We ran r2SCAN meta-GGA on polar orthorhombic (Pca21) Hf₀.₅Zr₀.₅O₂ with Tm on 12.5% of the cation sites and compensating vacancies on 3.12% of the O sites (zero stress, single Hf₁₄Zr₁₄Tm₄O₆₂ SQS, homogeneous polarization switching via Pbcm, O ions crossing the cation planes) (remark: the same calculation in r2SCAN+rVV10 missed its lab check; real films switch at far lower fields) and found that its intrinsic Ec from the steepest slope of the path (forward) is 23.6 MV/cm and its intrinsic coercive field from max. dE/dP along the path, backward switching is 29.3 MV/cm. When Y/P co-substituted Pca2₁ HfO₂ (Y on 3.12% of cation sites, P on 3.12% of cation sites) (zero stress, single Hf₃₀YPO₆₄ SQS, homogeneous polarization switching via Pbcm, O ions crossing the cation planes) is calculated with r2SCAN meta-GGA (remark: the same calculation in r2SCAN+rVV10 missed its lab check; real films switch at far lower fields), the intrinsic Ec from the steepest slope of the path (forward) is 35.6 MV/cm and the intrinsic coercive field from max. dE/dP along the path, backward switching is 39.5 MV/cm. We ran DFT-LDA on polar orthorhombic (Pca21) ZrO₂ with Lu on 6.25% of the cation sites and compensating vacancies on 1.56% of the O sites (ε = 0% (biaxial), (001) film, Zr₃₀Lu₂O₆₃ SQS supercell, uniform P reversal, oxygen moving across the cation planes via a Pbcm structure) (remark: the same calculation in r2SCAN+rVV10 missed its lab check; real films switch at far lower fields) and found that its intrinsic Ec from the steepest slope of the path (forward) is 16.6 MV/cm and its intrinsic coercive field from max. dE/dP along the path, backward switching is 15.6 MV/cm. We ran DFT (PBEsol) on polar orthorhombic (Pca21) Hf₀.₅Zr₀.₅O₂ with Zn on 3.12% of the cation sites and compensating vacancies on 1.56% of the O sites (ε = +2% (biaxial), (001) film, Zr₁₆Hf₁₅ZnO₆₃ SQS supercell, uniform P reversal, oxygen moving across the cation planes via a Pbcm structure) (remark: the same calculation in r2SCAN+rVV10 missed its lab check; real films switch at far lower fields) and found that its intrinsic Ec from the steepest slope of the path (forward) is 15.0 MV/cm and its intrinsic coercive field from max. dE/dP along the path, backward switching is 15.0 MV/cm. When polar orthorhombic (Pca21) ZrO2 with Mg on 3.12% of the cation sites, compensating vacancies on 1.56% of the O sites and uncompensated vacancies on 3.12% of the O sites (stress-free, one quasi-random Zr31MgO61 cell, uniform polarization reversal with the polar and spacer layers swapping roles) is calculated with r2SCAN meta-GGA (remark: the same calculation in r2SCAN+rVV10 missed its lab check; real films switch at far lower fields), the intrinsic Ec from the steepest slope of the path (forward) is 7.2 MV/cm and the intrinsic coercive field from max. dE/dP along the path, backward switching is 3.0 MV/cm. When polar orthorhombic (Pca21) HfO₂ with Be on 3.12% of the cation sites and compensating vacancies on 1.56% of the O sites (ε = 0% (biaxial), (001) film, Hf₃₁BeO₆₃ SQS supercell, uniform P reversal, oxygen moving across the cation planes via a Pbcm structure) is calculated with r2SCAN meta-GGA (remark: the same calculation in r2SCAN+rVV10 missed its lab check; real films switch at far lower fields), the intrinsic Ec from the steepest slope of the path (forward) is 26.2 MV/cm and the intrinsic coercive field from max. dE/dP along the path, backward switching is 18.4 MV/cm. We ran r2SCAN+rVV10 on polar orthorhombic (Pca21) HfO₂ with Eu on 6.25% of the cation sites and compensating vacancies on 1.56% of the O sites (zero external stress, one special quasi-random Hf₃₀Eu₂O₆₃ cell, domain-wall-free switching with interchange of the spacer and polar layers) (remark: this method missed its lab check; another path to the same state is lower; real films switch at far lower fields) and found that its intrinsic Ec from the steepest slope of the path (forward) is 16.4 MV/cm and its intrinsic coercive field from max. dE/dP along the path, backward switching is 13.4 MV/cm. When polar orthorhombic (Pca21) HfO₂ with Lu on 6.25% of the cation sites and compensating vacancies on 1.56% of the O sites ((001) film with εxx = εyy = -2% in the film plane, one Hf₃₀Lu₂O₆₃ SQS supercell, all polar units switched together via the tetragonal phase) is calculated with DFT (PBEsol) (remark: the same calculation in r2SCAN+rVV10 missed its lab check; real films switch at far lower fields), the intrinsic Ec from the steepest slope of the path (forward) is 14.5 MV/cm and the intrinsic coercive field from max. dE/dP along the path, backward switching is 12.2 MV/cm.